clean Ge(111)-2x2, adatom model, reaction SiCl4(g) → SiCl3* + Cl* (dissociative adsorption; SiCl3 goes to the Ge rest atom and Cl to the Ge adatom) at an adatom and the nearest rest atom (bare Ge and bare Ge), 1.66 nm² surface cell | r2SCAN+rVV10 | TS distance between the Si and Ge atoms that become bonded 2.55 Å | TS distance between the Cl and Ge atoms that become bonded 3.37 Å | transition-state interatomic distance of the Si–Cl bond broken in the reaction 2.18 Å | lower bound on the size of the imaginary frequency along the reaction coordinate at the TS 46 1/cm
zincblende InP, Si substituting for In paired with Be substituting for In, charge 0, Cs symmetry, local vibrational mode: the 4th highest of 12 found about its light atoms, shared by the defect's Be and Si | r2SCAN (remark: further local modes may be missing; the cell may be too small) | fraction of the mode's kinetic energy localized on the defect's Si atom 0.51 | fraction of the mode's kinetic energy localized on the defect's Be atom 0.14 | kinetic energy fraction of the mode localized on a P neighbor at 2.33 Å from the defect Si 0.13 | kinetic energy fraction of the mode localized on the larger contributor of the 2 P neighbors at 2.32 Å from the defect Si 0.07 | fraction of the mode's kinetic energy on a P atom 2.32 Å from the defect's Si atom (smaller fraction of 2 such atoms) 0.06 | kinetic energy fraction of the mode localized on a P neighbor at 2.34 Å from the defect Si 0.04
Pca21 HfO2(001) capacitor with NiO2-terminated LaNiO3(001) electrodes under short-circuit boundary conditions, 8 cation layers thick, cubic perovskite LaNiO3 electrodes strained to the film, abrupt single-domain model, P relative to cubic fluorite | LDA on r2SCAN+rVV10 geometries (remark: the same calculation in HSE06 missed its lab check; the electrode is strained by up to 6.6%; an electrode reconstructed; sensitive to spin; a band edge is near the Fermi level in r2SCAN+rVV10, so carriers may spill into the film) | electron injection barrier at the electrode from which the polarization points away 4.12 eV | n-type SBH (polarization into the interface) 4.12 eV | hole Schottky barrier height with polarization pointing away from the interface 0.16 eV | hole Schottky barrier height with polarization pointing toward the interface 0.16 eV
monoclinic Ga2O3, Ag substituting for Ga, charge -1, spin 1/2, on the Ga site with 6 O at a mean 2.00 Å, about C1 symmetry, nucleus: Ga with 4 O at 1.81 to 1.87 Å, 3.29 Å from the atom with the most spin | HSE06 | ⁶⁹Ga quadrupole coupling constant -18.4 MHz | electric field gradient asymmetry parameter 0.72 | spin density integrated over the atom's Voronoi cell 0.001 electrons | net s-electron spin within the atom's projector augmented-wave sphere -0.001 electrons | d contribution to the site's PAW-sphere spin magnetisation 0.001 electrons
O on C's site near the interface of SiO2 on the polar faces of 4H-SiC, 0.5 Å into the 4H-SiC from interface 1, the Si face, (0001), of 4H-SiC against SiO2, at a site bonded to 4 Si | TASK (remark: one site in one model; its depth differs with its charge; the same calculation in HSE06 missed its lab check) | +2/+1 trap level above the valence band edge of 4H-SiC 1.26 eV | +1/0 trap level above the valence band edge of 4H-SiC 1.85 eV
amorphous In-Ga-Zn oxide (In:Ga:Zn = 3:2:1), O atom (neighbours Ga at 1.82 Å (which has 4 O), In at 2.09 Å (6 O), In at 2.14 Å (6 O)), defect-free, quenched sample 4 | LAK ΔSCF on r2SCAN geometries (remark: not checked against measurements; a learned potential made the glass) | oxygen 1s core-level binding energy minus its mean value in the film without defects -0.54 eV
amorphous In-Ga-Zn oxide (In:Ga:Zn = 2:3:1), Zn atom (bonded to 4 O; 3.20 Å from the defect) at interstitial H (charge +1; as a hydroxyl; nearest metals Ga at 2.6 Å, In at 2.7 Å, In at 2.7 Å, Zn at 3.2 Å and Ga at 3.2 Å) | HSE06 on r2SCAN geometries (remark: such values missed their lab check; a learned potential made the glass; includes a lasting rearrangement of the glass; the sign means little, as η is near 1) | ⁶⁷Zn quadrupole coupling C_Q (eQV_zz/h) -29.2 MHz
hydroxylated TiO2 (anatase) (001), 4.7 terminal OH/nm^2, reaction O-H* + TiCp(OMe)3 → O-Ti(C5H5)(OMe)2* + MeOH (first ligand exchange), 1.28 nm² surface cell | r2SCAN+rVV10 | ZPE correction to the activation barrier, relative to the adsorbed state -0.12 eV | zero-point correction to ETS, with the separated reactants as the zero of energy -0.08 eV | zero-point correction to E_ads before reaction 0.04 eV | ZPE(separated products) − ZPE(separated reactants) -0.02 eV
F adatom on single-layer 1T-SnS2 | PBEsol (remark: the same calculation in r2SCAN+rVV10 missed its lab check on barriers) | hopping barrier along the easiest diffusion direction 0.433 eV
reaction Ge(GeH3)(OH)2-GeH3 + HF2⁻ (Ge-Ge cleavage, aqueous, Ge cluster model), no extra explicit H2O, [etchant] = 1 M, associative mechanism | ωB97M-V/C-PCM//B3LYP-D4 (remark: this method missed its lab check; the vibrations don't confirm a saddle; with so few waters the separated reactants lie too high, so the etchant seems too reactive) | free energy of the second transition state (Ge–Ge bond breaking) with respect to the isolated reactants at 25 °C 90.4 kJ/mol
gaseous Pt(MeCp)(CH3)(NH2)2 | ωB97X-D3(BJ) | dipole moment 1.97 D
amorphous InGaZnO4 (cooled at 3 K/ps), O atom (neighbours Ga at 1.86 Å (which has 4 O), Ga at 1.86 Å (5 O), Zn at 1.93 Å (4 O)), defect-free, quenched sample 6 | r2SCAN ΔSCF (remark: not checked against measurements; a learned potential made the glass) | oxygen 1s core-level binding energy minus its mean value in the film without defects 0.13 eV
amorphous indium gallium oxide with an atomic In:Ga ratio of 1:1, O atom (bonded to 2 In and 1 Ga at 1.85 to 2.13 Å) (the lower in coupling of 2 such), pristine, quenched model 8 | r2SCAN (remark: such values missed their lab check; a learned potential made the glass) | ¹⁷O quadrupolar coupling constant C_Q 4.79 MHz | quadrupolar asymmetry parameter ηQ 0.40
baddeleyite-type HfO2, W substituting for Hf paired with Sr substituting for Hf, charge -2, spin 1, about C1 symmetry, nucleus: W with 7 O at 1.95 to 2.24 Å, part of the defect and with the most spin | r2SCAN on HSE06 geometries | spin density integrated over the atom's Voronoi cell 1.437 electrons
amorphous In-Zn oxide (In:Zn = 2:1), In atom (bonded to 5 O; 2.67 Å from the defect) at interstitial H (charge +1; as a hydroxyl; nearest metals Zn at 2.4 Å, In at 2.6 Å, In at 2.7 Å, In at 2.7 Å and Zn at 3.0 Å) | HSE06 on r2SCAN geometries (remark: such values missed their lab check, which had only other elements; a learned potential made the glass; includes a lasting rearrangement of the glass; the sign means little, as η is near 1) | QCC C_Q for In-115 -275 MHz
clean (0001) surface of ruthenium, band of the umbrella of CH3 bonded to C (one mode per cell) at the reacting site before the step Et* + H* → C2H6 (earlier: C2H6 dissociates at a bond to H), cell area 1.0 nm² | rev-vdW-DF2 (remark: not checked against measurements) | infrared intensity I⊥ (per cell, field perpendicular to the surface plane) 0.5 km/mol
reaction Al(CH3CH(CH2)CH3)2(Me-amd)* → Al(CH3CH(CH2)CH3)(Me-amd)* + CH3CH(CH2)CH3* on Al-terminated Ni2Al3(10-11), Me-amd: N,N'-dimethylacetamidinate | rev-vdW-DF2 (remark: this method missed its lab check; the barrier may be too low, as DFT didn't follow the whole path) | activation energy (Ea) relative to the adsorbed reactant state 0.41 eV | energy of the activated complex relative to the reactant in the gas phase -1.94 eV
In-Ga-Zn oxide (amorphous, 1:2:1 metal atomic ratio), In atom (bonded to 4 O and 1 H; to 5 O without the defect; 2.26 Å from the defect) at an O vacancy holding one H (charge +1; as H on metal; the missing O was bonded to 2 In and 1 Ga; nearest metals Ga at 1.9 Å, In at 2.3 Å, In at 2.3 Å, Zn at 3.0 Å and In at 3.7 Å) | r2SCAN (remark: such values missed their lab check, which had only other elements; a learned potential made the glass) | QCC C_Q for In-115 -275 MHz | quadrupolar asymmetry parameter ηQ 0.25
chromium adatom on copper (111) | r2SCAN+rVV10 | shortest distance to an Cu atom at the most stable adsorption site 2.53 Å | height above the topmost atom of the clean surface at the most stable adsorption site 2.03 Å | q_Bader at the most stable adsorption site 0.53 e | Hirshfeld spin moment (absolute value) of the adsorbed atom at its global-minimum adsorption site 4.62 Bohr magnetons | ΔE_hcp-fcc 0.009 eV
diamond cubic Si, substitutional S dopant paired with a substitutional Ge dopant, μ_tot(q = +2) = 0 μB, μ_tot(q = +1) = 1 μB | HISS (remark: such values missed their lab check) | vertical emission energy for radiative electron capture at charge state +2 0.58 eV | vertical absorption energy for exciting an electron from the defect at charge +1 to the conduction band 0.98 eV | vertical emission energy for radiative hole capture at charge state +1 0.43 eV | vertical photoionisation energy for hole release from charge state +2 0.84 eV
HfZrO4 (Pc), Ta substituting for Hf paired with Al substituting for Hf, polar orthorhombic phase, Hf and Zr in alternate (001) planes, charge -1, spin 1/2, about C1 symmetry, nucleus: O with 1 Ta at 2.04 Å, 1 Zr at 2.12 Å and 1 Hf at 2.16 Å, 2.04 Å from the atom with the most spin | PBEsol on HSE06 geometries | ¹⁷O isotropic hyperfine coupling constant 4.28 MHz | anisotropic part b of the ¹⁷O hyperfine interaction (A∥ = a_iso + 2b) -2.67 MHz | e²qQ/h for ¹⁷O 2.17 MHz | spin density integrated over the atom's Voronoi cell 0.038 electrons
EtSH adsorbed on bare tetragonal SrTiO3(001), SrO-ended, molecular adsorption, coverage 0.83 nm⁻² | r2SCAN+rVV10 (remark: the real surface's reconstruction is left out; at best metastable, as a reacted form is lower in r2SCAN+rVV10) | slab deformation energy 0.02 eV | adsorbate preparation energy 0.02 eV | interaction energy (E_int) of the distorted fragments, adsorbate and surface -0.71 eV | nonlocal dispersion contribution to the adsorption energy -0.26 eV
amorphous indium zinc oxide with an atomic In:Zn ratio of 1:5, O atom (bonded to 1 In and 3 Zn; 3.91 Å from the defect) at interstitial H (charge +1; as a hydroxyl; nearest metals Zn at 2.3 Å, Zn at 2.4 Å, Zn at 2.6 Å, Zn at 2.7 Å and Zn at 2.8 Å) | HSE06 on r2SCAN geometries (remark: such values missed their lab check; a learned potential made the glass; includes a lasting rearrangement of the glass) | ¹⁷O quadrupolar coupling constant C_Q -3.17 MHz
migration of Si atoms through the bulk molybdenum lattice | r2SCAN (remark: this method missed its lab check) | substitutional silicon energy relative to the most stable silicon state there 0.00 eV | substitutional silicon–molybdenum vacancy pair energy relative to the most stable silicon state there 2.87 eV